DFT results

| compound | space group | theory | computed E_g^dir − E_g (TASK) [eV] |
|---|---|---|---|
| B-tantalum pentoxide | - | TASK | 0.18 |
| bridgmanite (magnesium metasilicate) | Pnma | TASK | 0.09 |